DFT results

- AlTiSc₂C (P4/mmm): LDA volume 16.0 Å³ per atom
- Hf₂Sc₂O₇ (C2/m), at the lattice parameters of In₂Hf₂O₇: evGW@r²SCAN computed band gap 6.75 eV